r²SCAN gives a neutral O vacancy (site 4 of 4) in BaPbSn2O6 in Pmm2 (40-atom cell, from the pure elements) a defect formation energy of 4.53 eV.